Simulation summary

With vdW-DF, we obtain for SnGeSi2O8 (Immm) an energy of mixing from GeSiO4 and SnSiO4 in the Cmmm structure of 21.46 meV/atom.